DFT results

Task: estimate the r2SCAN+rVV10 result for monoclinic Cs3KAu2Bi2 (space group Pm).
Answer: quadrupole coupling size (Au) 610 MHz and highest NQR line (Au) 306 MHz

Task: estimate the r2SCAN result for BaAu4In2 (space group I4/mmm).
Answer: quadrupole coupling size (Au) 93.9 MHz and highest NQR line (Au) 53.1 MHz

Task: estimate the r2SCAN result for orthorhombic TiIr2Al8 (space group Immm).
Answer: quadrupole coupling size (Ir) 375 MHz and highest NQR line (Ir) 190 MHz

Task: estimate the r2SCAN result for tetragonal Sc3Ir2Au (space group P4/mmm).
Answer: quadrupole coupling size (Au) 43.7 MHz and highest NQR line (Au) 21.8 MHz

Q: What does r2SCAN give for orthorhombic Sr2Au2Al (space group Fdd2)?
A: The quadrupole coupling size (Au) is 340 MHz and the highest NQR line (Au) is 174 MHz.

Q: What does r2SCAN+rVV10 give for monoclinic CoAuTe4 (space group P2/m)?
A: The quadrupole coupling size (Au) is 327 MHz and the highest NQR line (Au) is 166 MHz.

Q: What does r2SCAN give for monoclinic Zr2NiIr (space group P21/m)?
A: The quadrupole coupling size (Ir) is 485 MHz and the highest NQR line (Ir) is 245 MHz.

Q: What does r2SCAN give for ScTa2Pt9 (space group P4/mmm)?
A: The quadrupole coupling size (Ta) is 201 MHz and the highest NQR line (Ta) is 43.1 MHz.

Task: estimate the r2SCAN result for rhombohedral Zr6IrIn (space group R-3).
Answer: quadrupole coupling size (Ir) 104 MHz, highest NQR line (Ir) 52.0 MHz, field gradient Vzz (In) 0.10 ×10²¹ V/m², quadrupole coupling size (In) 1.82 MHz and highest NQR line (In) 0.303 MHz

Q: What does r2SCAN give for orthorhombic Y2PdAuGa4 (space group Amm2)?
A: The quadrupole coupling size (Au) is 107 MHz and the highest NQR line (Au) is 54.7 MHz.

Task: estimate the r2SCAN+rVV10 result for tetragonal Ba2Ag3AuSb4 (space group P-4m2).
Answer: quadrupole coupling size (Au) 34.1 MHz and highest NQR line (Au) 17.0 MHz

Task: estimate the r2SCAN result for orthorhombic Ca2Au2Sn (space group Immm).
Answer: quadrupole coupling size (Au) 476 MHz and highest NQR line (Au) 239 MHz

Task: estimate the r2SCAN+rVV10 result for triclinic RbHg2AuCl8 (space group P-1).
Answer: quadrupole coupling size (Hg) 504 MHz, highest NQR line (Hg) 253 MHz, field gradient Vzz (Au) -7.86 ×10²¹ V/m², field gradient's asymmetry (Au) 0.26, quadrupole coupling size (Au) 104 MHz and highest NQR line (Au) 52.5 MHz

Task: estimate the r2SCAN result for hexagonal MgIrGa (space group P-6m2).
Answer: quadrupole coupling size (Ir) 194 MHz and highest NQR line (Ir) 97.0 MHz

Q: What does r2SCAN give for monoclinic MnIr2Ga8 (space group C2/m)?
A: The quadrupole coupling size (Ir) is 255 MHz and the highest NQR line (Ir) is 136 MHz.

Q: What does r2SCAN give for tetragonal Zr2OsPtBi2 (space group I-42d)?
A: The quadrupole coupling size (Os) is 19.7 MHz and the highest NQR line (Os) is 9.84 MHz.

Q: What does r2SCAN give for ScAu2Zn4 (space group P42/mnm)?
A: The quadrupole coupling size (Au) is 313 MHz and the highest NQR line (Au) is 165 MHz.

Q: What does r2SCAN give for tetragonal SrIr4B4 (space group P42/n)?
A: The quadrupole coupling size (Ir) is 219 MHz and the highest NQR line (Ir) is 122 MHz.

Task: estimate the r2SCAN result for tetragonal Zr5Ni2Ir (space group I4/mcm).
Answer: quadrupole coupling size (Ir) 150 MHz and highest NQR line (Ir) 74.8 MHz

Task: estimate the r2SCAN result for trigonal Ba2IrSi (space group P-3m1).
Answer: quadrupole coupling size (Ir) 552 MHz and highest NQR line (Ir) 276 MHz

Q: What does r2SCAN give for MgPdIr2O6 (space group Cmmm)?
A: The quadrupole coupling size (Ir) is 220 MHz and the highest NQR line (Ir) is 124 MHz.

Q: What does r2SCAN give for hexagonal Hf3IrCu2Al3 (space group P-62m)?
A: The quadrupole coupling size (Ir) is 279 MHz and the highest NQR line (Ir) is 139 MHz.

Task: estimate the r2SCAN result for Ni2Pt6Au (space group C2/m).
Answer: quadrupole coupling size (Au) 144 MHz and highest NQR line (Au) 79.7 MHz

Task: estimate the r2SCAN result for cubic Lu3Os4Si13 (space group Pm-3n).
Answer: quadrupole coupling size (Os) 63.6 MHz and highest NQR line (Os) 31.8 MHz

Task: estimate the r2SCAN result for Nb2AuC (space group R-3m).
Answer: quadrupole coupling size (Au) 397 MHz, highest NQR line (Au) 199 MHz and field gradient Vzz (C) -0.01 ×10²¹ V/m²

Task: estimate the r2SCAN+rVV10 result for La2IrTe (space group R-3m).
Answer: quadrupole coupling size (Ir) 181 MHz and highest NQR line (Ir) 90.7 MHz

Q: What does r2SCAN give for monoclinic La4Ga2N (space group C2/m)?
A: The quadrupole coupling size (N) is 0.102 MHz and the highest NQR line (N) is 0.097 MHz.

Task: estimate the r2SCAN result for tetragonal Ti2CuAu (space group P4mm).
Answer: quadrupole coupling size (Au) 226 MHz and highest NQR line (Au) 113 MHz

Task: estimate the r2SCAN result for hexagonal Mg2IrGa (space group P63/mmc).
Answer: quadrupole coupling size (Ir) 70.1 MHz and highest NQR line (Ir) 35.1 MHz

Task: estimate the r2SCAN result for orthorhombic V3NiIr2Ga2Al (space group Amm2).
Answer: quadrupole coupling size (Ir) 37.9 MHz and highest NQR line (Ir) 20.2 MHz

Q: What does r2SCAN give for tetragonal Zr2IrSi2 (space group P4/mbm)?
A: The quadrupole coupling size (Ir) is 179 MHz, the highest NQR line (Ir) is 89.4 MHz and the field gradient Vzz (Si) is 2.05 ×10²¹ V/m².

Q: What does r2SCAN+rVV10 give for hexagonal La6ZnBi2 (space group P-62m)?
A: The quadrupole coupling size (Bi) is 2.48 MHz and the highest NQR line (Bi) is 0.414 MHz.